Calculated properties

* hydroxylated (0001) surface of α-Al₂O₃ with a bridging OH density of 15.3 nm⁻², Cl atom (in Cl4Si2; bonded to Si; accepting an H bond from O; one of 3 alike) of the adsorbed product of the step O-H* + O-Si(SiCl3)Cl2* → (O)2Si(SiCl3)Cl* + HCl (earlier: Si2Cl6 binds at O-H and loses Cl as HCl; SiCl3 = trichlorosilyl), areal coverage of 0.73 per square nanometer: r²SCAN on r²SCAN+rVV10 geometries (remark: the product may have lower forms) Cl Bader charge (ground state) -0.74 e, Bader atomic charge q(Cl) in the core-hole final state, hole charge counted 0.00 e, ΔN_Bader of the adsorbate (core-hole state minus ground state, overestimates charge transfer) 0.12, spread of initial-state Cl 2p3/2 binding-energy shifts over like sites (maximum minus minimum) 0.40 eV
* single Cl atom inserted into amorphous Ta₅₀C₂₅N₂₅, in one cell, at the highest saddle of the easiest endless path, with nearby atoms Ta 2.29, Ta 2.32, C 2.40, Ta 2.41, C 2.54, C 2.59, N 2.59, C 2.62 Å away: r2SCAN (remark: a learned potential made the glass) q_Bader(Cl) -0.69 e, approximate partial atomic volume of chlorine 29.0 Å^3, maximum host-atom displacement (C atom) 2.78 angstrom
* Ir(111) surface with a 1/4 ML (2×2) oxygen overlayer in fcc hollow sites, Cl atom (bonded to Si) of intact adsorbed SiMe2Cl2, areal coverage of 0.98 per square nanometer: r²SCAN on r²SCAN+rVV10 geometries (remark: at best metastable, as a reacted form is lower; the hole is probably overscreened in this small cell) Bader atomic charge q(Cl) in the core-hole final state, hole charge counted -0.05 e, ΔN_Bader of the adsorbate (core-hole state minus ground state, overestimates charge transfer) 0.39
* single Cl atom inserted into amorphous Ta₅₀Si₂₀N₃₀, in one cell, at the highest saddle of the easiest endless path, with nearby atoms Si 2.26, Ta 2.39, Ta 2.45, Si 2.46, Ta 2.47, Ta 2.65 Å away: r2SCAN (remark: a learned potential made the glass) q_Bader(Cl) -1.04 e, approximate partial atomic volume of chlorine 21.6 Å^3, maximum host-atom displacement (Si atom) 1.64 angstrom
* bare monoclinic ZrO2(-111), Cl atom (bonded to Ti) of intact adsorbed TiCl4, coverage 0.75 per nm²: r²SCAN on r²SCAN+rVV10 geometries Cl Bader charge (ground state) -0.51 e, Bader atomic charge q(Cl) in the core-hole final state, hole charge counted 0.12 e, ΔN_Bader of the adsorbate (core-hole state minus ground state, overestimates charge transfer) 0.25
* TiN(111), with a full layer of NH in the places of the next N, Cl atom (in BCl2; bonded to B; accepting 2 H bonds from N; one of 2 alike) of the adsorbed product of the step N-H* + BCl3 → N-BCl2* + HCl, coverage 1.08 per nm²: r²SCAN on r²SCAN+rVV10 geometries (remark: an idealized termination; the product may have lower forms) Cl Bader charge (ground state) -0.72 e
* (010)-oriented β-Ga₂O₃ with a hydroxylated surface (terminal OH: 5.8 × 10¹⁴ cm⁻², bridging OH: 5.8 × 10¹⁴ cm⁻²), Cl atom (in Cl3Ti; bonded to Ti; one of 2 alike) of the adsorbed product of the step O-H* + TiCl4 → O-TiCl3* + HCl, areal coverage of 0.73 per square nanometer: r²SCAN on r²SCAN+rVV10 geometries (remark: the product may have lower forms) Cl Bader charge (ground state) -0.58 e, Bader atomic charge q(Cl) in the core-hole final state, hole charge counted 0.08 e, ΔN_Bader of the adsorbate (core-hole state minus ground state, overestimates charge transfer) 0.28
* Si(100)-(2×1):Cl with Cl–Si–Si–Cl dimers, surface Cl atom (bonded to Si of the adsorbate; 0.1 Å below the adsorbate-free surface's top heavy atom) beside reacted SiCl2 (turned into Cl3Si (with Cl from the slab, on Si)), areal coverage of 0.85 per square nanometer: r²SCAN on r²SCAN+rVV10 geometries (remark: other products may be lower) Cl Bader charge (ground state) -0.74 e, Bader atomic charge q(Cl) in the core-hole final state, hole charge counted -0.03 e
* AlN(10-10) fully covered with Al-OH and N-H groups (one OH per top Al, one H per top N), Cl atom (bonded to Si; accepting an H bond from N; one of 2 alike) of intact adsorbed SiH2Cl2, areal coverage of 1.08 per square nanometer: r²SCAN on r²SCAN+rVV10 geometries (remark: the surface is metastable, as it has a lower form) Cl Bader charge (ground state) -0.78 e, Bader atomic charge q(Cl) in the core-hole final state, hole charge counted 0.01 e, ΔN_Bader of the adsorbate (core-hole state minus ground state, overestimates charge transfer) 0.11, spread of initial-state Cl 2p3/2 binding-energy shifts over like sites (maximum minus minimum) 0.07 eV
* amorphous SiO₂ surface at a coverage of 4.1 OH per nm², Cl atom (in Cl2Mo; bonded to Mo; Cl-Mo 2.24 Å) of the adsorbed product of the step O-H* + (O)2MoCl3* → (O)3MoCl2* + HCl (earlier: MoCl5 binds at O-H and loses Cl as HCl, then the grafted group loses Cl as HCl to another O-H), areal coverage of 0.69 per square nanometer: r²SCAN on r²SCAN+rVV10 geometries (remark: one small patch, and a learned potential made the glass; the surface is metastable, as it has a lower form; the product may have lower forms) Cl Bader charge (ground state) -0.43 e, Bader atomic charge q(Cl) in the core-hole final state, hole charge counted 0.15 e, ΔN_Bader of the adsorbate (core-hole state minus ground state, overestimates charge transfer) 0.33
* Si0.5Ge0.5(100)-(2×1), with one H on each dimer atom, Cl atom (in Cl3In; bonded to In; one of 2 alike) of reacted InCl3 (inserted into a surface Ge-Si bond), coverage 0.82 per nm²: r²SCAN on r²SCAN+rVV10 geometries (remark: one random arrangement of the alloy; other products may be lower) Cl Bader charge (ground state) -0.60 e, Bader atomic charge q(Cl) in the core-hole final state, hole charge counted 0.09 e, ΔN_Bader of the adsorbate (core-hole state minus ground state, overestimates charge transfer) 0.33
* clean C54-TiSi₂(001), Cl atom (in Cl2MoO; bonded to Mo, and to Ti of the surface; Cl-Mo 2.44 Å, Cl-surface Ti 2.58 Å) of reacted MoOCl4 (split into Cl2Mo (on Si and Ti), O (on Si and Ti) and 2 × Cl (on Ti)), areal coverage of 0.64 per square nanometer: r²SCAN on r²SCAN+rVV10 geometries (remark: the thin slab distorts; the surface is metastable, as it has a lower form; other products may be lower) Cl Bader charge (ground state) -0.60 e, Bader atomic charge q(Cl) in the core-hole final state, hole charge counted -0.04 e, ΔN_Bader of the adsorbate (core-hole state minus ground state, overestimates charge transfer) 0.67
* clean NiSi(010) surface (indexed in Pnma with b as the shortest axis), Cl atom (bonded to Ge) of intact adsorbed GeCl4, areal coverage of 0.89 per square nanometer: r²SCAN on r²SCAN+rVV10 geometries (remark: the thin slab distorts; the surface is metastable, as it has a lower form; partly dissociated, with a bond stretched by over 18%; at best metastable, as a reacted form is lower; a charge-transfer final state, so the main line may lie higher) Bader atomic charge q(Cl) in the core-hole final state, hole charge counted 0.06 e, ΔN_Bader of the adsorbate (core-hole state minus ground state, overestimates charge transfer) 0.68
* clean NiAl(110) slab, Cl atom (bonded to W, and to Al of the surface; Cl-W 2.73 Å, Cl-surface Al 2.26 Å; one of 2 alike) of intact adsorbed WCl6, areal coverage of 1.08 per square nanometer: r²SCAN on r²SCAN+rVV10 geometries (remark: partly dissociated, with a bond stretched by over 18%; may be in another magnetic state; at best metastable, as a reacted form is lower) Cl Bader charge (ground state) -0.70 e, Bader atomic charge q(Cl) in the core-hole final state, hole charge counted -0.10 e, ΔN_Bader of the adsorbate (core-hole state minus ground state, overestimates charge transfer) 0.67
* distorted form of the adsorbate-free c-TaN(100) surface, Cl atom (bonded to Ta of the surface) of the adsorbed product of the step MoO2Cl2 → MoO2Cl* + Cl*, areal coverage of 0.65 per square nanometer: r²SCAN on r²SCAN+rVV10 geometries (remark: the thin slab distorts; the surface is metastable, as it has a lower form; the program warned about the relaxation's electronic state; the product may have lower forms) Cl Bader charge (ground state) -0.63 e, Bader atomic charge q(Cl) in the core-hole final state, hole charge counted 0.01 e, ΔN_Bader of the adsorbate (core-hole state minus ground state, overestimates charge transfer) 0.47
* pristine CoSi₂(111) terminated by a complete Si–Co–Si triple layer, Cl atom (bonded to Mo) of intact adsorbed MoOCl4, areal coverage of 0.91 per square nanometer: r²SCAN on r²SCAN+rVV10 geometries (remark: partly dissociated, with a bond stretched by over 18%; at best metastable, as a reacted form is lower) Cl Bader charge (ground state) -0.50 e
* single Cl atom inserted into amorphous Ru₃₇Ta₃₇N₂₆, in one cell, at the highest saddle of the easiest endless path, with nearby atoms Ru 2.25, Ru 2.26, Ru 2.33, Ru 2.37, Ru 2.44, Ta 2.47 Å away: r2SCAN (remark: a learned potential made the glass) q_Bader(Cl) -0.68 e, approximate partial atomic volume of chlorine 24.4 Å^3, maximum host-atom displacement (Ru atom) 0.74 angstrom
* bare monoclinic HfO2(001), Cl atom (bonded to Si; Cl-Si 2.03 Å; one of 2 alike) of intact adsorbed Si2Cl6, coverage 0.95 per nm²: r²SCAN on r²SCAN+rVV10 geometries (remark: the surface is metastable, as it has a lower form; at best metastable, as a reacted form is lower) Cl Bader charge (ground state) -0.72 e, Bader atomic charge q(Cl) in the core-hole final state, hole charge counted 0.03 e, ΔN_Bader of the adsorbate (core-hole state minus ground state, overestimates charge transfer) 0.20, spread of initial-state Cl 2p3/2 binding-energy shifts over like sites (maximum minus minimum) 0.32 eV
* hydroxylated (111)-oriented slab of bixbyite Y₂O₃ with 3.1 bridged OH groups per nm², Cl atom (in Cl3Hf; bonded to Hf; accepting an H bond from O) of reacted HfCl4 (split into Cl3Hf (on O and Y) and Cl (on Y)), areal coverage of 0.52 per square nanometer: r²SCAN on r²SCAN+rVV10 geometries (remark: other products may be lower) Cl Bader charge (ground state) -0.73 e, Bader atomic charge q(Cl) in the core-hole final state, hole charge counted 0.04 e, ΔN_Bader of the adsorbate (core-hole state minus ground state, overestimates charge transfer) 0.23
* HfN (hafnium mononitride) (Fm-3m, no. 225), one Cl atom captured by the Hf monovacancy, Cl coordination: 6 N + 4 Hf: r2SCAN Cl Bader charge -0.71 e, chlorine atomic volume V from Bader partitioning 16.0 Å^3
* hydroxylated bixbyite In2O3(111), with 3.4 bridging OH per nm², Cl atom (bonded to In of the surface) of reacted HfCl4 (split into Cl3Hf (on In and O) and Cl (on In)), coverage 0.56 per nm²: r²SCAN on r²SCAN+rVV10 geometries (remark: other products may be lower) Cl Bader charge (ground state) -0.66 e, Bader atomic charge q(Cl) in the core-hole final state, hole charge counted 0.05 e, ΔN_Bader of the adsorbate (core-hole state minus ground state, overestimates charge transfer) 0.25
* amorphous Ta₂O₅ surface at a coverage of 4.7 OH per nm², Cl atom (in AlCl2; bonded to Al; accepting an H bond from O) of the adsorbed product of the step O-H* + AlCl3 → O-AlCl2* + HCl, areal coverage of 0.79 per square nanometer: r²SCAN on r²SCAN+rVV10 geometries (remark: one small patch, and a learned potential made the glass; the surface is metastable, as it has a lower form; the product may have lower forms) Cl Bader charge (ground state) -0.81 e, Bader atomic charge q(Cl) in the core-hole final state, hole charge counted 0.01 e, ΔN_Bader of the adsorbate (core-hole state minus ground state, overestimates charge transfer) 0.13
* W(110), with half a layer of O in threefold hollows (2×1), Cl atom (in Cl3Hf; bonded to Hf, and to 2 W of the surface) of the adsorbed product of the step HfCl4 → HfCl3* + Cl*, coverage 0.88 per nm²: r²SCAN on r²SCAN+rVV10 geometries (remark: the product may have lower forms) Cl Bader charge (ground state) -0.63 e, Bader atomic charge q(Cl) in the core-hole final state, hole charge counted -0.04 e, ΔN_Bader of the adsorbate (core-hole state minus ground state, overestimates charge transfer) 0.54
* bare Co(0001) surface, Cl atom (bonded to 3 Co of the surface) of the adsorbed product of the step BCl3 → BCl2* + Cl*, areal coverage of 1.19 per square nanometer: r²SCAN on r²SCAN+rVV10 geometries (remark: the product may have lower forms) Cl Bader charge (ground state) -0.53 e, Bader atomic charge q(Cl) in the core-hole final state, hole charge counted -0.04 e, ΔN_Bader of the adsorbate (core-hole state minus ground state, overestimates charge transfer) 0.59
* bare Al(111) surface, Cl atom (bonded to Al of the surface) of the adsorbed product of the step TiCl4 → TiCl3* + Cl*, areal coverage of 0.91 per square nanometer: r²SCAN on r²SCAN+rVV10 geometries (remark: the product may have lower forms) Cl Bader charge (ground state) -0.82 e, Bader atomic charge q(Cl) in the core-hole final state, hole charge counted -0.10 e, ΔN_Bader of the adsorbate (core-hole state minus ground state, overestimates charge transfer) 0.42